First-principles data

At the DFT-PBEsol level, CsCl-type SrS shows a hole eff. mass (directional harmonic avg.) of 0.406 m_e.